First-principles data

Compound, System, Functional, Remark, Result
(101)-oriented α-cristobalite SiO₂ with 4.9 single surface silanol groups per square nanometer, "etch step (*O)3SiF + COF2(g) → (*O)2SiF2 + *OCOF (COF2 breaking the Si-O back bond), cell area 1.63 nm²", RPBE//r2SCAN+rVV10, r2SCAN+rVV10 missed its lab check on barriers, activation barrier (from the adsorbed state) 2.20 eV; transition-state energy (relative to the separated reactants) 2.17 eV; reverse barrier 1.24 eV
Si(100)-(2×1):H with one H on each dimer atom, "etch step (*Si)SiF3 + HF(g) → *SiH + SiF4(g) (HF breaking the last Si-Si back bond; once the site has reacted with 2 HF), 1.18 nm² supercell", RPBE//r2SCAN+rVV10, r2SCAN+rVV10 missed its lab check on barriers, "activation barrier (from the adsorbed state) 1.54 eV; transition-state energy (relative to the separated reactants) 1.61 eV; reverse barrier (from the adsorbed products) 3.20 eV; overall barrier (largest rise from any state to a later one, desorption included) 1.61 eV"
a-Si₃N₄ with 4.3 NH₂/nm² and 4.3 NH/nm², "etch step (*N)2SiF2 + H2O(g) → (*N)SiF2(OH) + *NH (H2O breaking the Si-N back bond; once the site has reacted with 1 HF), fourfold-coordinated Si, initially 1.59/1.60 Å from its F neighbors and 1.72/1.73 Å from its N neighbors, 1.72 Å bond dissociates, 1.16 nm² simulation cell", HSE06-D3(BJ)//r2SCAN+rVV10, "r2SCAN+rVV10 missed its lab check on barriers; its edge-sharing tetrahedra may be unusually reactive; one patch of a glass that a learned potential made; one site of one small amorphous model; the surface is metastable, as it has a lower form", activation barrier (from the adsorbed state) 1.77 eV; transition-state energy (relative to the separated reactants) 1.13 eV; reverse barrier 1.53 eV
bare wurtzite ZnO(10-10), "reaction WF6 → WF5* + F* (dissociative adsorption), 1.34 nm² cell", ωB97M-V//r2SCAN+rVV10, r2SCAN+rVV10 missed its lab check on barriers, activation barrier (from the adsorbed state) 0.38 eV; transition-state energy (relative to the separated reactants) -1.88 eV; reverse barrier 0.15 eV
"clean Si(001)-2×1, with one Ge atom just under the site", "reaction SiH4(g) → SiH3* + H* (dissociative adsorption) at the two atoms of one dimer (bare Si and bare Si), 2.36 nm² cell", RPBE//r2SCAN+rVV10, r2SCAN+rVV10 missed its lab check on barriers, activation barrier (from the adsorbed state) 0.29 eV; transition-state energy (relative to the separated reactants) 0.29 eV; reverse barrier 1.98 eV
4H-SiC(0001̄) covered by adsorbed hydrogen, "reaction SiH2Cl2(g) + H* → SiH2Cl* + HCl(g) (exchange with a surface group; the two bonds swap partners) at a surface C atom, cell area 0.98 nm²", HSE06-D3(BJ)//r2SCAN+rVV10, not checked against measurements, "activation barrier (from the adsorbed state) 2.42 eV; transition-state energy (relative to the separated reactants) 2.00 eV; reverse barrier (from the adsorbed products) 2.04 eV; overall barrier (largest rise from any state to a later one, desorption included) 2.42 eV"
a-HfO₂ with an OH site density of 6.7 sites/nm², "reaction C2H3O2* + H2 → AcOH + H* at a full inhibitor layer of acetic acid (bound by AcOH + OH* → C2H3O2* + H2O; 6.7 per nm²), surface cell area 1.19 nm²", ωB97M-V//r2SCAN+rVV10, "r2SCAN+rVV10 missed its lab check on layers' densities and losses; an approximate top, which may be no true saddle; an unconfirmed saddle; one patch of a glass that a learned potential made", activation barrier (from the adsorbed state) 2.21 eV; transition-state energy (relative to the separated reactants) 2.10 eV
a-Al₂O₃ with an OH site density of 7.2 sites/nm², "reaction SiMe2(nBu)(NMe2) → SiMe2(nBu)* + NMe2* (SiMe2(nBu)(NMe2) = butyl(dimethylamino)dimethylsilane), surface cell area 2.22 nm²", ωB97M-V//r2SCAN+rVV10, r2SCAN+rVV10 missed its lab check on barriers; one patch of a glass that a learned potential made; the slab has a lower form, activation barrier (from the adsorbed state) 1.60 eV; transition-state energy (relative to the separated reactants) 0.03 eV
bare Ru(0001), "reaction Hhfac → hfac* + H* (by O-H scission; Hhfac = hexafluoroacetylacetone (enol)), 1.01 nm² cell", RPBE//r2SCAN+rVV10, r2SCAN+rVV10 missed its lab check on barriers, activation barrier (from the adsorbed state) 0.80 eV; transition-state energy (relative to the separated reactants) 0.80 eV